Calculated properties

Ni2RhTi (space group I4/mmm, no. 139) by r²SCAN => volume 12.4 Å³ per atom
Ag2Al3Cu2Pt (space group Cmm2, no. 35) by GGA-PBEsol => volume 14.5 Å³ per atom
Zn5Zr (space group Cmmm, no. 65) by r²SCAN => volume 15.6 Å³ per atom
ZrVNi2Ge4 (space group P4mm) by GGA-PBEsol => volume 14.6 Å³ per atom